With r²SCAN, we obtain for orthorhombic antiperovskite Ca3GeO [Pnma] a bandgap pressure coefficient α_P of -37.7 meV/GPa, a calculated slope of E_g versus the natural logarithm of volume of 2.36 eV, a calculated dE_g^dir/d ln V of 2.36 eV and a bulk modulus of elasticity of 62.8 GPa.

Calculations on La6 O12 Sb4 Te3 [Fd-3m] with r²SCAN yield a bandgap pressure coefficient α_P of -50.3 meV/GPa, a calculated slope of E_g versus the natural logarithm of volume of 4.25 eV, a calculated dE_g^dir/d ln V of 4.25 eV and a bulk modulus of elasticity of 84.6 GPa.